Calculated properties

Task: estimate the RPBE at r²SCAN's lattice result for the N_{O}–Si_{Zr} pair in baddeleyite (zirconia) (charge +2, at a 3-fold site of O, C1 symmetry).
Answer: bond length N-O (at the defect) 1.377 Å and mean distance from Si to 3 O neighbours (for the defect's Si) 1.732 Å

Q: What does DD-r²SCAN give for N on O's site in rutile SnO2 in P42/mnm (net spin 2 μB at charge +1 and 1 μB at charge 0) (remark: one charge is never the lowest (negative U); such values missed their lab check)?
A: The relaxation energy (charge +1, from the geometry of charge 0) is 1.02 eV, the Huang Rhys factor (charge +1, from the geometry of charge 0) is 33, the effective phonon energy (charge +1, along the +1/0 configuration coordinate) is 25 meV, the relaxation energy (charge 0, from the geometry of charge +1) is 1.49 eV, the Huang Rhys factor (charge 0, from the geometry of charge +1) is 38 and the effective phonon energy (charge 0, along the +1/0 configuration coordinate) is 36 meV.

Q: What does HSE06 on r²SCAN geometries give for an O atom (bonded to 1 Ga and 3 Zn; 2.83 Å from the defect) at interstitial H (charge -1; as H on metal; nearest metals Zn at 1.7 Å, Ga at 1.8 Å, Ga at 2.7 Å, Zn at 2.8 Å and Zn at 3.0 Å) in amorphous Ga-Zn-O with Ga:Zn = 1:2 (remark: such values missed their lab check; a learned potential made the glass; usually not the lowest form at this charge; includes a lasting rearrangement of the glass)?
A: The quadrupole coupling C_Q of ¹⁷O is 1.83 MHz.

Task: estimate the optB88-vdW//rev-vdW-DF2 result for Ti(N(CH3)2)3Cp adsorbed on Si-terminated C54-TiSi2(111) precovered with 3.3 N(CH3)2 per nm² (1.82 nm² cell) (remark: the same calculation in rev-vdW-DF2 missed its lab check on clean surfaces; it binds differently on the clean surface).
Answer: change in adsorption energy from the clean surface (positive if weaker) 0.42 eV

Q: What does LDA on r²SCAN+rVV10 geometries give for a short-circuited metal/ferroelectric/metal stack of wurtzite Al0.67Sc0.33N (0001) on Pt(111), topped by W(110) (8 cation planes thick, ordered alloy with zigzag chains of the rarer cation, fcc Pt and bcc W strained to fit the film, abrupt single-domain model, polarized away from the top interface) (remark: not checked against measurements; an electrode reconstructed)?
A: The out-of-plane electric field in the film (negative if it opposes the polarization) is 6.2 MV/cm.

Q: What does HSE06 on r²SCAN geometries give for a Ga atom (bonded to 4 O; 3.22 Å from the defect) at an O vacancy (charge +2; the missing O was bonded to 1 In, 1 Ga and 1 Zn; nearest metals Zn at 2.4 Å, Ga at 2.8 Å, In at 2.9 Å, Ga at 3.1 Å and Ga at 3.2 Å) in amorphous mixed oxide of indium, gallium and zinc in the atomic proportions 1:2:1 (remark: such values missed their lab check; a learned potential made the glass)?
A: The quadrupole coupling C_Q of ⁷¹Ga is -14.5 MHz.

Task: estimate the r2SCAN result for iodine trapped by the cobalt vacancy in cobalt monosilicide in P2_13 (I next to 6 Co and 7 Si, one Si atom moved from its own site to a site of Co).
Answer: Bader charge of I -0.03 e and Bader volume of I 16.5 Å³

Q: What does r2SCAN give for an O atom (bonded to 2 In and 2 Zn; 2.83 Å from the defect) at an O vacancy holding one H (charge -1; as H on metal; the missing O was bonded to 4 Zn; nearest metals Zn at 1.6 Å, Zn at 1.6 Å, Zn at 1.8 Å, Zn at 2.1 Å and Zn at 3.3 Å) in amorphous In-Zn-O with In:Zn = 1:2 (remark: not checked against measurements; a learned potential made the glass; it may ionize in a larger cell; metals trap two of the electrons, and in HSE06 such forms are almost never as stable as charge +1; without the cell's charged background, about 0.2 eV higher per unit of positive charge; with the core hole its sign may differ)?
A: The initial-state O 1s binding-energy shift (relative to its element's mean in the defect-free film) is 0.01 eV and the initial-state O 1s binding-energy shift (relative to the same atom without the defect) is -0.04 eV.

Task: estimate the binary-encounter-Bethe (BEB) theory on G0W0 levels//ωB97X-D3(BJ) result for gaseous GeH(NH2)2 (name: diamidohydridogermanium) (remark: not checked against measurements).
Answer: total electron-impact ionization cross section at 8 eV 0.0621 Å², total electron-impact ionization cross section at 10 eV 0.379 Å², total electron-impact ionization cross section at 12 eV 0.969 Å², total electron-impact ionization cross section at 15 eV 2.22 Å², total electron-impact ionization cross section at 20 eV 4.39 Å² and total electron-impact ionization cross section at 30 eV 7.36 Å²

Q: What does PBE0-D3(BJ)/SMD//B3LYP-D4 with 12 explicit outer waters give for the aqueous equilibrium [Ge(OH)6]²⁻ + C2H6O2 ⇌ [Ge(C2H4O2)(OH)4]²⁻ + 2 H2O (ligand, in any protonation state: ethylene glycol) (remark: not checked against measurements, and ωB97M-V/SMD's mean absolute error on binding constants is 2.5 log units)?
A: The log10 of the equilibrium constant at 25 °C is 4.5.

Task: estimate the harmonic transition-state theory on rev-vdW-DF2 result for the reaction HCOOH* → COOH* + H* on Ru(10-15) precovered with 1.2 DMBD per nm² (1.69 nm² cell, dmbd: 2,3-dimethylbutadiene) (remark: this method missed its lab check on clean surfaces' barriers; an adsorbed state may be short-lived).
Answer: log10 of the forward rate constant in s⁻¹ (200 °C) 8.6, log10 of the forward rate constant in s⁻¹ (300 °C) 9.4 and log10 of the forward rate constant in s⁻¹ (400 °C) 9.9

Q: What does ωB97M-V//r²SCAN+rVV10 give for H2O2 adsorbed on bare bixbyite Y2O3(111) (coverage 0.52 per nm², reacted: split into O2H (on Y) and H (on O), 1 O-H bond opened) (remark: other products may be lower)?
A: The reactive adsorption energy from the gas (negative if exothermic) is -3.03 eV.

Task: estimate the rev-vdW-DF2//r²SCAN+rVV10 result for the ligand transfer F* + AlCl(CH3)2 → CH3* + AlFCl(CH3), which hands CH3 to a top Sc atom (originally bonded to 6 F) on ScF3(100) (6-fold coordinated site) (1.62 nm² cell) (remark: r2SCAN+rVV10 missed its lab check on barriers; a higher saddle may lie on the way; a more strongly bound state lies off this path).
Answer: overall barrier (largest rise from any state to a later one, desorption included) 2.62 eV

Q: What does PBEsol give for diffusion of the Si self-interstitial along the coincidence interface of tetragonal MoSi2(110) with β-Si3N4(0001) (matched at 3:1 surface cells, rotated by 29.9°, Si3N4 strained by 3.1% and 2.8%) (remark: the same calculation in r2SCAN missed its lab check; an idealized interface)?
A: The segregation energy from the same defect in bulk MoSi2 (negative if bound) is -5.58 eV.

Task: estimate the transition-state theory on rev-vdW-DF2//r²SCAN+rVV10 result for the reaction O-H* + O-Ta(NMe2)4* → (O)2Ta(NMe2)3* + HNMe2 (later ligand exchange; following O-H* + Ta(NMe2)5 → O-Ta(NMe2)4* + HNMe2; the grafted Ta is bonded to one O of the surface) on hydroxylated α-Al2O3(0001) slab carrying 15.3 bridging OH groups per square nanometre (1.37 nm² cell) (remark: r2SCAN+rVV10 missed its lab check on barriers; a lower path may exist).
Answer: log10 of the rate constant of crossing the barrier in s⁻¹ (100 °C) 6.4, log10 of the rate constant of crossing the barrier in s⁻¹ (200 °C) 7.8, log10 of the rate constant of crossing the barrier in s⁻¹ (300 °C) 8.7 and log10 of the rate constant of crossing the barrier in s⁻¹ (400 °C) 9.4

Task: estimate the HSE06 result for Ru on Ba's site in tetragonal BaTiO3 in P4mm (remark: the perfect host is probably unstable at 0 K; this charge state isn't settled).
Answer: distance from the Ru atom to its nearest neighbour, O (charge +6) 1.59 Å, displacement of the Ru atom from the lattice site (charge +6) 1.10 Å, distance from the Ru atom to its nearest neighbour, O (charge +5) 1.60 Å and displacement of the Ru atom from the lattice site (charge +5) 1.08 Å

Q: What does r²SCAN+rVV10//rev-vdW-DF2 give for the splitting of adsorbed SiH3CH3 into adsorbed SiH2CH3 and one hydrogen adatom on Si-terminated CoSi2(111) with silicon predeposited at an areal density of 16.1 atoms/nm² (1.12 nm² cell) (remark: not checked against measurements)?
A: The reaction energy (each species adsorbed separately) is -1.15 eV.

Task: estimate the ωB97X-D3(BJ) result for the gas-phase protolysis ScCl2I + HI → ScClI2 + HCl.
Answer: Sc-Cl distance (reacting bond in the first reactant) 2.26 Å, Sc-Cl Mayer bond order (reacting bond in the first reactant) 1.11, Hirshfeld charge on the Sc in the first reactant 0.62 e, H-I distance (reacting bond in the second reactant) 1.61 Å and H-I Mayer bond order (reacting bond in the second reactant) 0.99

Q: What does ωB97M-V//ωB97X-D3(BJ) give for the gas-phase dissociation Zr(OMe)4(SMe2)⁺ → Zr(OMe)3(SMe2) + OCH3⁺ (rearranged) (remark: not checked against measurements)?
A: The dissociation energy at 0 K is 4.11 eV.

Q: What does r²SCAN+rVV10 give for the reaction Hf(NMe2)4 → Hf(NMe2)3* + NMe2* (dissociative adsorption) on clean (10-10) surface of AlN (0.93 nm² cell) (remark: this method missed its lab check on barriers; a barrierless path may exist; a higher saddle may lie on the way; a lower path may exist; crowded by its periodic images; the saddle covers only a later part of the step; the saddle covers only part of the step)?
A: The reverse barrier is 0.20 eV.

Task: estimate the r2SCAN result for Cl diffusing interstitially in molybdenum phosphide in P-6m2 (on the way Cl takes a site of P and pushes that atom out, at the highest saddle for diffusion along [001], Cl next to 4 Mo and 2 P, host P displaced off the lattice sites) (remark: rough, from a coarse k-mesh).
Answer: relaxation volume 26.6 Å³

Task: estimate the PBEsol on HSE06 geometries result for the Cl_{C}–Sc_{Si} pair in 4H-silicon carbide (4H polytype, charge -1, spin 1/2, on the hexagonal site of C and the quasi-cubic site of Si, about C1 symmetry, nucleus: Si with 4 C at 1.88 to 1.89 Å and 1 Si at 2.63 Å, 2.63 Å from the atom with the most spin).
Answer: net spin on the atom (in its Voronoi cell) 0.052 electrons

Q: What does r2SCAN give for an O atom (bonded to 4 Zn; 3.00 Å from the defect) at interstitial H (charge +1; as a hydroxyl; nearest metals Zn at 2.3 Å, Zn at 2.4 Å, Zn at 2.6 Å, Zn at 2.7 Å and Zn at 2.8 Å) in amorphous In-Zn-O with In:Zn = 1:5 (remark: such values missed their lab check; a learned potential made the glass; includes a lasting rearrangement of the glass)?
A: The quadrupole coupling C_Q of ¹⁷O is -2.06 MHz and the field-gradient asymmetry η is 0.48.

Task: estimate the r²SCAN on r²SCAN+rVV10 geometries result for a surface Hf atom (bonded to 6 O; 0.9 Å below the adsorbate-free surface's top heavy atom) beside reacted SiHMe3 (split into C3H9Si (on Hf and O) and H (on Hf)) on clean monoclinic HfO2(001) surface (coverage 0.95 per nm²) (remark: the surface is metastable, as it has a lower form; other products may be lower).
Answer: Bader charge of Hf (ground state) 2.63 e and Bader charge of Hf (with the core hole, counting its charge) 2.77 e

Task: estimate the r2SCAN result for F at the coherent Σ3 (112)[1-10] twin STGB of W (bcc) (substituting for W, 8.13 solute atoms per nm²) (remark: the solute changed the boundary's structure).
Answer: shortest F-W distance 2.16 Å, shortest F-F distance 2.74 Å, Bader charge of the F solute -0.79 e and expansion normal to the boundary, relative to the clean one -0.41 Å

Task: estimate the HSE06 on r²SCAN geometries result for a Zn atom (neighbours O at 1.94, 1.96, 2.00 and 2.09 Å; nearest metal Ga at 2.86 Å; 4.67 Å from the defect) at an O vacancy with one H 2.4 Å away (charge 0; as H on metal; the missing O was bonded to 1 Ga and 3 Zn; the metals nearest to the vacant site are Ga at 1.7 Å, Zn at 2.1 Å, Zn at 2.1 Å, Zn at 2.5 Å and Ga at 3.2 Å) in amorphous Ga-Zn-O with Ga:Zn = 1:5 (remark: a learned potential made the glass; this form is never the stable one in HSE06).
Answer: net s spin on the atom (in its PAW sphere) 0.001 electrons, net p spin on the atom (in its PAW sphere) 0.001 electrons and net d spin on the atom (in its PAW sphere) 0.001 electrons

Q: What does r2SCAN give for LiIr3 intermetallic in Imm2 (remark: not checked against measurements)?
A: The ballistic conductance per area (across the (111) plane) is 1.10 ×10¹⁵ S/m² and the ballistic conductance per area (mean over all planes) is 0.971 ×10¹⁵ S/m².

Task: estimate the HSE06 result for a missing Si atom near the SiO2/4H-SiC(1-100) interface (1.9 Å into the 4H-SiC from interface 1, at a site bonded to 4 C) (remark: one site in one model; the defect moves or rebonds away from this site; its rebonding leaves an atom further out short of a bond; a broken-symmetry spin state; this method missed its lab check).
Answer: vertical level above valence band of 4H-SiC (charge +1 to 0) 2.39 eV, relaxation energy after the vertical transition (charge +1 to 0) 0.56 eV, vertical level above valence band of 4H-SiC (charge 0 to +1) 1.36 eV, relaxation energy after the vertical transition (charge 0 to +1) 0.46 eV and mass-weighted displacement ΔQ between the charge states (+1/0) 2.2 amu^½ Å

Task: estimate the ωB97X-D3(BJ) result for the product complex of the gas-phase protolysis Rh(CH2CHCHCH2)Cp + HCl → Rh(CH2CHCHCH2)Cl + CpH (singlet).
Answer: H-C distance (bond that the reaction forms) 1.10 Å and H-C Mayer bond order (bond that the reaction forms) 0.94

Task: estimate the r²SCAN+rVV10 result for the etch step CF4(g) → CF (on 3 Ta) + 3 F (each on 3 Ta) (CF4 breaking its C-F bond) on clean Ta(110) (1.23 nm² cell).
Answer: zero-point correction to the activation barrier (from the adsorbed state) -0.07 eV, zero-point correction to the transition-state energy (relative to the separated reactants) -0.06 eV, zero-point correction to the adsorption energy before reaction 0.01 eV and zero-point correction to the reaction energy (from the separated reactants to the product) -0.16 eV

Q: What does G0W0@ωB97X-D3(BJ)//ωB97X-D3(BJ) give for gaseous TaCl3(NH2) (name: amidotrichlorotantalum) (remark: not checked against measurements)?
A: The binding energy of occupied level 13 (counted from the highest, with levels of like energy grouped) is 26.9 eV.

Q: What does r²SCAN+rVV10 give for monolayer HfOBr2 in the NbOI2 structure (relaxed from a polar start) (remark: not checked against measurements; it has no polar well; another form is lower than the polar one)?
A: The thickness between its outer atomic planes is 3.78 Å.